Calculated properties

When the (1 0 0) surface of RuAsN (Pmn2_1) (5.7-Å-thick slab) is calculated with r²SCAN (remark: doubtful: it includes the strain energy of another functional's geometry), the surface energy is 1.47 J/m2.